- Al₆Ge₅ (11-20) with a TiO (001) overlayer: r²SCAN+rVV10 (remark: this method failed a lab check: work of separation) work of separation 2.21 J/m²
- Hf₂Ge (112) with a Pd₂Si (11-21) overlayer: r²SCAN+rVV10 work of separation 3.37 J/m², shortest film–substrate distance 2.49 angstrom, junction contact potential 1.84 eV